Calculated properties

Compound, Space group, Functional, Result
monoclinic Pt3CuSn, C2/c, r²SCAN, "occupation n_5d per Pt atom 9.1; platinum 5d band centre (filled states only, Fermi level at zero) -3.31 eV; occupation n_3d per Cu atom 9.7; copper 3d band centre (filled states only, Fermi level at zero) -2.56 eV; occupation n_5s per Sn atom 1.3; tin 5s band centre (filled states only, Fermi level at zero) -8.82 eV"
CaMg4Si3, P4/mmm, r²SCAN, "occupation n_3p per Si atom 4.3; silicon 3p band centre (filled states only, Fermi level at zero) -2.76 eV"
rhombohedral TlRuCl6, R-3m, r²SCAN+rVV10, magnitude of m_s(Ru) with SOC 1.69 μB
monoclinic Ca3MnFe2O8, P21, r²SCAN+U shifted to the HSE06 gap, static refractive index n(0) 2.22; high-frequency dielectric constant 4.93; 589 nm refractive index 2.36; double refraction at long wavelengths 0.020; double refraction for 589 nm light 0.015; Abbe number 10
La2MgNi2, Cmmm, r²SCAN, La-site V_zz 1.65 ×10²¹ V/m²; EFG asymmetry (La) 0.87; La quadrupolar coupling constant C_Q (absolute value) 8.23 MHz; highest pure quadrupole resonance frequency of lanthanum 1.62 MHz; Mg-site V_zz -0.95 ×10²¹ V/m²; EFG asymmetry (Mg) 0.34
tetragonal NaSbBr2Cl4, P42/m, r²SCAN+rVV10, electron DOS effective mass 1.6 m0; effective density of states in the conduction band at 300 K 5.3e+19 cm^-3; energy difference between the first and second conduction bands 0.02 eV; m_h* 8.6 m0; density of states effective mass of holes 13 m0; effective density of states in the valence band at 300 K 1.2e+21 cm^-3
tetragonal Mg6AgZn, I4/mmm, r²SCAN, ρλ along the worst axis 12.5 ×10⁻¹⁶ Ω m²
trigonal CsScVBr6, P312, HSE, maximum magnitude of the atomic-sphere moment μ(V) 2.59 μB